First-principles data

Within PBEsol+DMFT, CuInW<sub>2</sub>O<sub>8</sub> in C2/c, no. 15 is found to have a largest lasting moment of a d shell in the paramagnet of 0.000 μB and a largest instantaneous moment of a d shell of 0.240 μB. Sr<sub>2</sub>CPNIBr in Pm, no. 6 was studied in DD-r²SCANH, where its computed smallest direct gap equals 4.809 eV. Zr<sub>2</sub>Ni<sub>12</sub>Si<sub>7</sub> in P-3, no. 147 (-2.4% biaxial strain in the (11-20) plane) was studied in PET-OMAD-S (machine-learned potential), where its energy relative to the unstrained cell equals 11.65 meV/atom and its mean in-plane stress, positive in tension equals -6.660 GPa. MgNb<sub>3</sub>Ir<sub>2</sub>NiIn<sub>2</sub> in Amm2, no. 38 was studied in r²SCAN, where its bulk modulus equals 180 GPa.